First-principles data

We ran r2SCAN on the (010) facet of Ga8Rh3Er3 (#71) and found that its surface energy is 1.4 J/m2. We ran HSE06 on NiAsO4 (#109) and found that its calculated least direct gap is 1.49 eV. We ran r2SCAN+rVV10 on Ta3SiTe6 (#62) and found that its volume is 26 Å³/atom. We ran r2SCAN on Ir5TiSc2B2 (#127) (face: (1 0 0)) and found that its surface energy of the lowest termination of (100) is 2.41 J/m² and its work function of the lowest termination of (100) is 4.46 eV. When LaSnSbO6 (P312) is calculated with r2SCAN, the shear modulus is 58 GPa and the Young's modulus is 153 GPa. We ran r2SCAN on TcBi23Te24Se24 (#8) and found that its energy of formation is -0.3 eV/atom. When ZnAu2Mg3 (#65) is calculated with r2SCAN, the mean energy of a set of vacancies is 0.31 eV. When WCaBa2O6 (#225) is calculated with r2SCAN+U, the energy of formation is -3.1 eV/atom.